Zn(H$_2$PO$_2$)$_2$·H$_2$O (space group No. 14); r2SCAN meta-GGA; d$_{NN}$(H–O): 0.98 angstrom; d$_{NN}$(H–P): 1.40 angstrom; d$_{NN}$(P–O): 1.51 angstrom; d$_{NN}$(Zn–O): 2.04 angstrom